DFT results

Pd(111) slab, initially bare, with Cl surface coverage of 11.4 atoms per square nanometre, in-plane supercell area: 0.79 nm2 by rev-vdW-DF2//r2SCAN+rVV10 (remark: a rebuilt layer, which a real surface needn't reach; its electronic state is in doubt; r2SCAN+rVV10 missed its lab check on level shifts; r2SCAN+rVV10's magnetism here may be an artefact) => work function 6.00 eV, change in work function from the unmodified surface 0.50 eV
α-Al2O3 in R-3c, Ge on Al's site next to Zr on Al's site, charge -1, spin 1/2, about C3 symmetry by PBEsol on HSE06 geometries => net spin on all the Al atoms 0.03 electrons, net spin on all the Ge atoms 0.38 electrons, net spin on all the O atoms 0.40 electrons, net spin on all the Zr atoms 0.19 electrons
gallium phosphide (GaP), Mg on the Ga site next to a Ga vacancy, ground-state configuration in each charge state by DD-r2SCAN (remark: not checked against measurements) => lowest principal value of the elastic dipole (positive if it expands the crystal) (charge -2, Fermi level at the valence band top) -22.9 eV, middle principal value of the elastic dipole (positive if it expands the crystal) (charge -2, Fermi level at the valence band top) 0.2 eV, highest principal value of the elastic dipole (positive if it expands the crystal) (charge -2, Fermi level at the valence band top) 1.2 eV
adjacent Re-on-Mo and O-on-Se substitution pair in suspended monolayer 2H-MoSe2 by hybrid DFT (HSE06) (remark: a hybrid suits the metal reservoir poorly; a lower bound, as the guest's own compounds aren't counted; not checked against measurements) => formation energy when neutral (Mo-rich, with Re from hcp Re and O from O2 gas) -0.47 eV, formation energy when neutral (Se-rich, with Re from hcp Re and O from O2 gas) -1.63 eV
gas-phase dissociation WCl5(OtBu)⁺ → WCl5 + OtBu⁺ (rearranged) by ωB97M-V//ωB97X-D3(BJ) (remark: not checked against measurements; the ion is at best metastable) => dissociation energy at 0 K -0.81 eV
S3 Se1 Zn4 in P-43m, Ag on the Zn site, chemically ordered alloy by r2SCAN with HSE06 band edges + a polaron self-interaction correction (remark: less sure for a partly filled d or f shell; the host's gap may be too narrow; this method missed its lab check) => transition level above valence band (0/-1) 0.93 eV, transition level below conduction band (0/-1) 2.11 eV
(-111)-oriented monoclinic HfO2 with a bare surface, band of the rock of CH3 bonded to Si (mixed with the antisymmetric Si-C stretch of CH3 bonded to Si; the 3rd highest in wavenumber of 3 such; one mode per cell) at the reacting site after the step SiMe2(NMe2)2 → SiMe2(NMe2)* + NMe2*, slab model with a cell area of 1.3 nm² by DFT-PBEsol (remark: such values missed their lab check in r2SCAN+rVV10; the product may have lower forms) => harmonic wavenumber 660 cm-1
exchange reaction AlF3(g) + SnCl4(g) → AlClF2(g) + SnCl3F(g) by ωB97X-D3(BJ) => Al-F distance (reacting bond in the first reactant) 1.64 Å, Al-F Mayer bond order (reacting bond in the first reactant) 1.15, Hirshfeld charge on the Al in the first reactant 0.86 e, Sn-Cl distance (reacting bond in the second reactant) 2.28 Å, Sn-Cl Mayer bond order (reacting bond in the second reactant) 1.04, Hirshfeld charge on the Sn in the second reactant 0.56 e